As measured, CaMoO4 (I41/a) has a formation enthalpy of -1546.8 kJ/mol (298 K). At the r²SCAN level, scheelite-type calcium molybdenum oxide shows a ΔE<sub>f</sub> of -2.79 eV atom⁻¹.
According to PBEsol, TiAu2 in P6/mmm has a ΔE<sub>f</sub> of -0.36 eV atom⁻¹.
At the r²SCAN level, rhombohedral PbSnPt<sub>6</sub> in R-3m (superlattice with 2/2 periodicity) shows a ΔE<sub>f</sub> of -0.25 eV atom⁻¹.
According to OFR2, orthorhombic Pt<sub>4</sub>WMo in Pmmm (superlattice with 1/1 periodicity) (remark: doubtful: it includes the strain energy of another functional's geometry) has a ΔE<sub>f</sub> of -0.37 eV atom⁻¹.
At the PET-OMat-S (machine-learned potential) level, Co4PdPtNi6 in P3m1 (1 + 1 superlattice) shows a ΔE<sub>f</sub> of 0.06 eV atom⁻¹.
According to RPA@PBEsol, trigonal vanadium(IV) telluride in P-3m1 (remark: doubtful: it includes the strain energy of another functional's geometry) has a ΔE<sub>f</sub> of -0.40 eV atom⁻¹.
According to rMS-RPBEl, monoclinic Pb<sub>2</sub>Pd<sub>2</sub>SeS in Pc (superlattice with 2/2 periodicity) (remark: doubtful: it includes the strain energy of another functional's geometry) has a ΔE<sub>f</sub> of -0.27 eV atom⁻¹.
At the HSE06 level, orthorhombic La<sub>6</sub>LuYO<sub>2</sub> in Pmma (superlattice with 2/2 periodicity) shows a ΔE<sub>f</sub> of -1.16 eV atom⁻¹.